Crystal, Case, Method, Remark, Result
amorphous InGaZnO4, "Zn atom (neighbours O at 1.92, 2.08 and 2.13 Å; H at 1.63 Å; nearest metal Ga at 3.14 Å; 1.63 Å from the defect) at interstitial H (charge -1; as H on metal; nearest metals Zn at 1.6 Å, Ga at 1.9 Å, Zn at 2.7 Å, Zn at 3.0 Å and Zn at 3.6 Å)", LAK on r²SCAN geometries, such values missed their lab check; a learned potential made the glass; usually not the lowest form at this charge, quadrupole coupling C_Q of ⁶⁷Zn -28.2 MHz; field-gradient asymmetry η 0.38
alpha-cristobalite SiO₂ (101) surface carrying 4.9 × 10¹⁴ single silanols/cm², "band of the C-N stretch of N bonded to C and Mo (mixed with the skeletal bend at C bonded to three C and N; Mo-N stretch of N bonded to C and Mo; one mode per cell) at the reacting site after the step O-H* + Mo(NtBu)2(NMe2)2 → O-Mo(NtBu)2(NMe2)* + HNMe2, lateral cell size 1.6 nm²", DFT (PBEsol), "not checked against measurements; the product may have lower forms; rough, from few k-points", "infrared intensity (per cell, summed over both in-plane directions) 210 km/mol"
gaseous CuHCl, name: chlorohydridocopper, binary-encounter-Bethe (BEB) theory on Hartree-Fock orbitals with an ωB97M-V threshold, not checked against measurements; Hartree-Fock's electronic state may differ from DFT's, total electron-impact ionization cross section at 100 eV 6.82 Å²; total electron-impact ionization cross section at 200 eV 5.51 Å²; total electron-impact ionization cross section at 500 eV 3.42 Å²; total electron-impact ionization cross section at 1000 eV 2.16 Å²
zinc monoxide (ZnO), "oxygen divacancy (Va_O–Va_O), most stable geometry for each charge state", DD-r²SCAN, the pair may not be bound; its two charges lie on unlike sites or axes; not checked against measurements, transition level above valence band (+2/0) 2.22 eV; pressure coefficient of the transition level's height above the valence band (+2/0) -66 meV/GPa; pressure coefficient of the transition level's depth below the conduction band (+2/0) 82 meV/GPa
hexagonal boron nitride, "vacant B site, at the measured lattice, charge -2, spin 1/2, about Cs symmetry, nucleus: N with 3 B at 1.43 to 1.61 Å, part of the defect, 2.97 Å from the atom with the most spin", HSE06 hybrid DFT, -, principal ¹⁴N hyperfine value (smallest in size) -0.72 MHz; principal ¹⁴N hyperfine value (middle in size) -0.92 MHz; principal ¹⁴N hyperfine value (largest in size) -1.19 MHz; core-polarization part of the isotropic ¹⁴N hyperfine coupling -0.01 MHz
gaseous SiMe2(OSiMe3), name: dimethyl(trimethylsiloxo)silicon, ωB97M-V//ωB97X-D3(BJ), -, Si 3p share of the extra electron's orbital in the relaxed anion 52 %; Si 3s share of the extra electron's orbital in the relaxed anion 20 %; H 1s share of the extra electron's orbital in the relaxed anion 7 %; O 2p share of the extra electron's orbital in the relaxed anion 7 %; C 2p share of the extra electron's orbital in the relaxed anion 7 %; share of the extra electron's orbital in the relaxed anion that lies outside the free atoms' occupied shells 5 %
wurtzite Ga₀.₇₅Sc₀.₂₅N alloyed with B at 8.33% of the cation sites, "zero external stress, random alloy modelled by one Ga₃₂Sc₁₂B₄N₄₈ SQS", r2SCAN meta-GGA, not checked against measurements, longitudinal sound speed along c at open circuit 7.50 km/s
ferroelectric orthorhombic hafnium(IV) oxide, "vacant Hf site, total spin moment of 0 μB in the -2 charge state and 1 μB in the -3 charge state, with a metastable structure in the -3 charge state", HISS, one charge is never the lowest (negative U); this method missed its lab check, transition level above valence band (-2/-3) 2.68 eV; transition level below conduction band (-2/-3) 4.29 eV